formula; symmetry; functional; remark; result
rhombohedral TaNS; #166; HSE06 hybrid DFT; -; theoretical electronic band gap of a single layer 1.56 eV
orthorhombic C₈H₄CuN₂O₄; #62; HSE06 hybrid DFT; -; theoretical electronic band gap of a single layer 1.47 eV
monoclinic RbTaOBr₄; #5; HSE06 hybrid DFT; -; theoretical electronic band gap of a single layer 3.32 eV
orthorhombic C₈H₇BF₃K; #29; HSE06 hybrid DFT; -; theoretical electronic band gap of a single layer 4.15 eV
ScUS4; C2/m; HSE06 hybrid DFT; -; theoretical electronic band gap of a single layer 2.21 eV
C5H7AgO2; P21/c; HSE06 hybrid DFT; -; theoretical electronic band gap of a single layer 3.94 eV
monoclinic MnGeS₃; #14; HSE06 hybrid DFT; -; theoretical electronic band gap of a single layer 2.94 eV
monoclinic manganese phosphorus trisulfide (MnPS₃); #12; HSE06 hybrid DFT; -; theoretical electronic band gap of a single layer 3.12 eV
tetragonal CsNaO; #129; HSE06 hybrid DFT; The free layer's ionisation energy lies outside the usual range, so it may be wrong; theoretical electronic band gap of a single layer 1.30 eV
triclinic AgMgBr₄; #2; r2SCAN+rVV10; -; "theoretical electronic band gap of a single layer 0.41 eV; theoretical smallest direct gap of the isolated layer 0.48 eV"
orthorhombic PaO₂Cl; #63; r2SCAN+rVV10; -; "theoretical electronic band gap of a single layer 3.05 eV; theoretical smallest direct gap of the isolated layer 3.14 eV; theoretical monolayer band gap with spin-orbit coupling 2.57 eV"
monoclinic Mg₂NiCl₆; #12; HSE06 hybrid DFT; -; theoretical electronic band gap of a single layer 4.48 eV
monoclinic C₈H₇KO₂Se; #14; HSE06 hybrid DFT; -; theoretical electronic band gap of a single layer 3.90 eV
monoclinic BiGaAl₂Se₆; #15; HSE06 hybrid DFT; -; theoretical electronic band gap of a single layer 2.77 eV
tetragonal CeBiNSe₂; #129; HSE06 hybrid DFT; -; theoretical electronic band gap of a single layer 1.19 eV
MgGeS3; P21/c; r2SCAN+rVV10; -; theoretical electronic band gap of a single layer 3.13 eV
monoclinic C₆H₁₄Cl₂Na₂O₉S₂; #15; HSE06 hybrid DFT; -; theoretical electronic band gap of a single layer 6.79 eV
monoclinic Ba₆GeO₂; #12; r2SCAN+rVV10; -; theoretical electronic band gap of a single layer 0.00 eV
triclinic GaSe₂; #2; r2SCAN+rVV10; -; theoretical electronic band gap of a single layer 1.10 eV
trigonal IrPCl₂; #156; HSE06 hybrid DFT; -; theoretical electronic band gap of a single layer 3.72 eV
monoclinic MnAsSe₄; #12; r2SCAN+rVV10; -; theoretical electronic band gap of a single layer 0.00 eV
monoclinic PuSbI₆; #5; HSE06 hybrid DFT; -; theoretical electronic band gap of a single layer 2.72 eV
orthorhombic LuSeI; #59; HSE06 hybrid DFT; -; theoretical electronic band gap of a single layer 3.16 eV
monoclinic KC₆HO₄Cl₂·2H₂O; #14; HSE06 hybrid DFT; -; theoretical electronic band gap of a single layer 2.33 eV